Computed values

[r2SCAN meta-GGA] 3C-SiC, Ba at the C position (Ba_C), net charge +4 e: shortest Ba–Si distance around Ba (×4) = 2.73 Å, force constant k of the Ba–Si stretch (4 nearest Si atoms) = 7.7 eV/Å²